Compound & Symmetry & Theory & Remark & Result \\
\hline
ordered Mg0.5Hg0.5S & No. 166 & SevenNet-0 (machine-learned potential) & - & elastic modulus C11 49.24 GPa; elastic modulus C12 20.65 GPa; elastic modulus C13 35.20 GPa; elastic modulus C33 179.8 GPa; elastic modulus C44 0.55 GPa \\
Pb3ZnSe2Te2 & No. 166 & PET-OMAD-S (machine-learned potential) & - & elastic modulus C11 46.61 GPa; elastic modulus C12 54.40 GPa; elastic modulus C13 41.05 GPa; elastic modulus C33 77.37 GPa; elastic modulus C44 25.88 GPa \\
ZrIrLiAl & No. 216 & SevenNet-l3i5 (machine-learned potential) & - & elastic modulus C11 125.4 GPa; elastic modulus C12 136.1 GPa; elastic modulus C44 71.07 GPa \\
TaNiGe2 & No. 123 & PBEsol & doubtful: the cell is unstable against strain in DFT & elastic modulus C11 67.31 GPa; elastic modulus C12 273.7 GPa; elastic modulus C13 162.1 GPa; elastic modulus C33 205.1 GPa; elastic modulus C44 31.38 GPa \\
InGeGaTe3 & No. 156 & SevenNet-0 (machine-learned potential) & - & elastic modulus C11 55.14 GPa; elastic modulus C12 22.28 GPa; elastic modulus C13 17.52 GPa; elastic modulus C33 26.39 GPa; elastic modulus C44 -1.12 GPa \\
NbIr2 & No. 139 & PBEsol & doubtful: the cell is unstable against strain in DFT & elastic modulus C11 244.6 GPa; elastic modulus C12 383.6 GPa; elastic modulus C13 218.7 GPa; elastic modulus C33 462.1 GPa; elastic modulus C44 93.02 GPa \\
CaSnP2 & No. 122 & LDA & doubtful: the cell is unstable against strain in DFT & elastic modulus C11 125.0 GPa; elastic modulus C12 50.27 GPa; elastic modulus C13 37.46 GPa; elastic modulus C33 31.77 GPa; elastic modulus C44 17.04 GPa \\
Na2TlPSe4 & No. 121 & PET-OMat-S (machine-learned potential) & doubtful: the cell is unstable against strain in DFT & elastic modulus C11 36.96 GPa; elastic modulus C12 14.55 GPa; elastic modulus C13 13.02 GPa; elastic modulus C33 22.77 GPa; elastic modulus C44 9.21 GPa \\
ScPd2Zn2 & No. 164 & PBEsol & doubtful: the cell is unstable against strain in DFT & elastic modulus C11 155.4 GPa; elastic modulus C12 94.76 GPa; elastic modulus C13 72.05 GPa; elastic modulus C33 228.2 GPa; elastic modulus C44 -14.48 GPa \\
HfHgSe2 & No. 166 & PET-OMAD-S (machine-learned potential) & - & elastic modulus C11 62.48 GPa; elastic modulus C12 10.55 GPa; elastic modulus C13 1.91 GPa; elastic modulus C33 29.15 GPa; elastic modulus C44 -0.14 GPa \\
Ag2Sn3 & No. 164 & MACE-MPA-0 (machine-learned potential) & - & elastic modulus C11 49.24 GPa; elastic modulus C12 46.44 GPa; elastic modulus C13 40.09 GPa; elastic modulus C33 46.79 GPa; elastic modulus C44 4.99 GPa \\
ZrMo2C & No. 194 & PET-OMat-S (machine-learned potential) & doubtful: the cell is unstable against strain in DFT & elastic modulus C11 201.3 GPa; elastic modulus C12 226.9 GPa; elastic modulus C13 113.8 GPa; elastic modulus C33 283.8 GPa; elastic modulus C44 17.00 GPa \\